nickel(100) deposited on barium tungstate (001); r2SCAN+rVV10 (remark: this method failed a lab check: work of separation); work of separation per unit area 1.05 J/m²